## RbPt2Te3 [R-3m]
r²SCAN+rVV10 results
calculated direct band gap with SOC: 0.47 eV

## Na3NpHf2N6 [C2/m, monoclinic]
r2SCAN results
calculated direct band gap with SOC: 0.59 eV

## Tl2InAlSe4 [C2, monoclinic]
r²SCAN+rVV10 results
calculated direct band gap with SOC: 2.08 eV

## Cs2Rb3IO6 [C2/m, monoclinic]
r2SCAN results
calculated direct band gap with SOC: 2.40 eV

## SrHfCl6 [R-3, rhombohedral]
r²SCAN+rVV10 results
calculated direct band gap with SOC: 4.56 eV

## AcWO4F [C2/m, monoclinic]
r2SCAN results
calculated direct band gap with SOC: 5.15 eV

## In2PaVO8 [Cmmm, orthorhombic]
r2SCAN results
calculated direct band gap with SOC: 1.68 eV

## Ca4BiNSe [Cmcm, orthorhombic]
r²SCAN+rVV10 results
calculated direct band gap with SOC: 1.23 eV

## RbSrHgBi [F-43m, cubic]
r²SCAN+rVV10 results
calculated direct band gap with SOC: 0.62 eV

## CsNaSnF6 [P312, trigonal]
r2SCAN results
calculated direct band gap with SOC: 6.48 eV

## Hf2RhIrBi2 [Pm, monoclinic]
r2SCAN results
calculated direct band gap with SOC: 0.10 eV

## KMgIrCl6 [P-31c, trigonal]
r²SCAN+rVV10 results
calculated direct band gap with SOC: 2.49 eV

## Cu2ZrTeSe2 [C2/m]
r2SCAN results
calculated direct band gap with SOC: 0.38 eV

## In2HfBr6 [R-3, rhombohedral]
r²SCAN+rVV10 results
calculated direct band gap with SOC: 2.93 eV

## NaZnUN3 [P2_1/m, monoclinic]
r2SCAN results
calculated direct band gap with SOC: 1.06 eV

## C4H6I2S3 [P2_1/c, monoclinic]
r²SCAN+rVV10 results
calculated direct band gap with SOC: 1.95 eV